Simulation summary

Compound & Space group & Case & Theory & Result \\
\hline
Mg2AgGaTe4 & No. 121 & under uniaxial strain of +4.5% in the [001] direction & r²SCAN & energy relative to the unstrained cell 5.476 meV/atom; uniaxial stress, positive in tension 1.290 GPa \\
Ba4RhAsBrCl & No. 10 & under uniaxial strain of +2% in the [010] direction & r²SCAN+D3(BJ) & energy relative to the unstrained cell 1.770 meV/atom; uniaxial stress, positive in tension 0.810 GPa \\
TlHfS2Cl & No. 11 & under uniaxial strain of +3% in the [010] direction & GGA-PBEsol & energy relative to the unstrained cell 5.502 meV/atom; uniaxial stress, positive in tension 2.277 GPa \\
MoCo2 & No. 71 & biaxial ε∥ = +2%, (001) plane & PET-OMat-S (machine-learned potential) & energy relative to the unstrained cell 12.38 meV/atom; mean in-plane stress, positive in tension 7.869 GPa \\